- regular Al-O bond near the interface of Al2O3 on As-terminated In0.5Ga0.5As(001), 1.0 Å into the amorphous Al2O3 from interface 1, the upper As-terminated (001) face of In0.5Ga0.5As against Al2O3, total charge 0, reaction: Al-O + HCl → Al-Cl + H-O: HISS (remark: one path at one site in one model; the bonds that change differ from those named; an end point may not be fully relaxed; not checked against measurements) energy of the final state relative to the neutral site alone and HCl in the gas 0.15 eV